formula; case; method; remark; result
underdense amorphous InGaZnO₄ of density 5.24 g/cm³; In atom (bonded to 4 O at 2.02 to 2.17 Å), no defects, quench #4; HSE06 on r2SCAN geometries; "such values missed their lab check, which had only other elements; a learned potential made the glass"; ¹¹⁵In quadrupolar coupling constant C_Q 344 MHz
amorphous 10:1:1 indium-gallium-zinc oxide; "In atom (neighbours O at 2.01, 2.09, 2.09, 2.41 and 2.41 Å; nearest metal In at 3.14 Å; 2.48 Å from the defect) at an O vacancy (charge +2; the missing O was bonded to 2 In, 1 Ga and 1 Zn; nearest metals Zn at 1.9 Å, In at 2.3 Å, In at 2.5 Å, Ga at 2.5 Å and Ga at 3.6 Å)"; HSE06 on r2SCAN geometries; "such values missed their lab check, which had only other elements; a learned potential made the glass"; "¹¹⁵In quadrupolar coupling constant C_Q -410 MHz; asymmetry parameter η of the electric field gradient tensor 0.61"
amorphous 4:2:3 indium-gallium-zinc oxide; In atom (bonded to 6 O at 2.02 to 2.39 Å), no defects, quench #4; HSE06 on r2SCAN geometries; "such values missed their lab check, which had only other elements; a learned potential made the glass"; ¹¹⁵In quadrupolar coupling constant C_Q 208 MHz
amorphous In-Ga-Zn oxide (In:Ga:Zn = 5:1:3); In atom (bonded to 6 O at 2.12 to 2.21 Å), defect-free, quenched sample 1; LAK on r2SCAN geometries; "such values missed their lab check, which had only other elements; a learned potential made the glass"; ¹¹⁵In quadrupolar coupling constant C_Q -166 MHz
a-In-Zn-O (cation ratio In:Zn = 2:1); "In atom (bonded to 6 O; 3.49 Å from the defect) at an O vacancy holding two H (charge +2; as one H on metal and a hydroxyl; the missing O was bonded to 4 In; nearest metals In at 2.1 Å, In at 2.2 Å, In at 2.7 Å, In at 3.1 Å and In at 3.5 Å)"; LAK on r2SCAN geometries; "such values missed their lab check, which had only other elements; a learned potential made the glass"; ¹¹⁵In quadrupolar coupling constant C_Q -165 MHz